formula, space group, theory, remark, result
Cs2SnCl5I, I4mm, PBEsol+D3, -, hole mass (harmonic mean over directions) 0.984 m_e
ordered AlP0.6As0.4, Imm2, PBEsol+D3, -, hole mass (harmonic mean over directions) 0.332 m_e
In4GaBP6, C222, r²SCAN, -, hole mass (harmonic mean over directions) 0.202 m_e
ScInSe2O6F2, Pm, GGA-PBEsol, -, hole mass (harmonic mean over directions) 1.638 m_e
Sb3AsNb4O16, P1, r²SCAN, -, hole mass (harmonic mean over directions) 1.624 m_e
SnMoS4, R3m, r2SCAN+rVV10, doubtful: the gap is so narrow that the bands may be inverted, hole mass (harmonic mean over directions) 0.841 m_e
Pb6HgS6Se, R3m, r²SCAN, -, hole mass (harmonic mean over directions) 0.689 m_e
GaB4As4Sb, I-4, GGA-PBEsol, -, hole mass (harmonic mean over directions) 0.267 m_e; shear modulus (Hill average) 93.23 GPa; Young's modulus (Hill average) 220.0 GPa; elastic constant C11 222.0 GPa; elastic constant C12 51.71 GPa; elastic constant C13 67.60 GPa